Simulation summary

compound & symmetry & system & lab value & functional & remark & result \\
\hline
MgIrF$_{6}$ & #148 & temperature: 300 & - & Boltzmann equation in PET-OMat, on a structure that the potential relaxed and DFT didn't & without scattering by spins & BTE-calculated LTC along the b axis at 300 K using a machine-learning force field (MLFF) 5.34 W/m-K; κ$_{ph}$ ∥ c (300 K, BTE, ML potential) 7.64 W/m-K \\
Ta$_{4}$MoAs$_{4}$ & #87 & - & - & r²SCAN & - & elastic shear modulus 81 GPa; Young modulus 204 GPa \\
BaPbSi$_{2}$O$_{6}$ & #4 & - & - & r²SCAN+rVV10 & - & volumetric mass density 5.36 g/cm^3; energy above the convex hull of competing phases 37 meV per atom; atomisation energy per atom 6.03 eV/atom \\
HfNb6Mo2 & C2/m & (40-3) surface & - & r²SCAN & - & work function Φ 4.59 eV \\
TiV & #11 & - & - & r²SCAN & - & volumetric mass density 5.17 g/cm^3; energy above the convex hull of competing phases 50 meV per atom; atomisation energy per atom 4.64 eV/atom; D(E$_{F}$) 1.07 per eV per atom \\
BaPt$_{2}$ & #227 & - & - & r²SCAN+rVV10 & - & mean atomic volume 20.9 A^3/atom \\
Ca16Mg7ReBi16 & P1 & - & - & HSE06 & - & calculated energy band gap 0.60 eV \\
AgZnGaSe$_{3}$ & #122 & - & - & r²SCAN+rVV10 & - & volumetric mass density 5.59 g/cm^3; energy above the convex hull of competing phases 15 meV per atom; atomisation energy per atom 3.27 eV/atom \\
U$_{2}$Co$_{3}$Al & #194 & - & density 12.97 g/cm³ (MgZn2 type, X-ray density) & r²SCAN & - & volumetric mass density 12.91 g/cm^3; energy above the convex hull of competing phases 51 meV per atom; atomisation energy per atom 5.00 eV/atom; D(E$_{F}$) 1.01 per eV per atom \\
Cu$_{2}$HgSiS$_{4}$(010) surface & #31 & - & - & the study of adsorption in HSE06+D4 (starting from r²SCAN's structures) & at this coverage & H adsorption energy (HSE06+D4) 1.17 eV \\
LiMg2Zn & Fm-3m & - & - & r²SCAN & - & compression modulus 44 GPa \\
ZnInGeAs$_{3}$(105) surface & #122 & - & - & r²SCAN+rVV10 & - & E$_{surf}$ 0.81 J m⁻² \\
Cs$_{6}$SeI$_{4}$ & #167 & - & - & r²SCAN+rVV10 & - & magnetic moment 0.00 μ_B/atom \\
Ruddlesden–Popper Ba$_{3}$Sn$_{2}$O$_{7}$(001) surface & - & - & - & r²SCAN & - & E$_{surf}$ 0.54 J m⁻² \\
In$_{2}$Ge$_{2}$O$_{7}$ & #14 & - & In2Ge2O7 (C2/m): band gap 4.43 eV & DD-r²SCANH with spin-orbit coupling & - & calculated energy band gap 5.11 eV \\
Sc$_{15}$In$_{16}$VS$_{48}$ & #1 & - & - & LDA & - & volumetric mass density 3.88 g/cm^3; energy above the convex hull of competing phases 78 meV per atom \\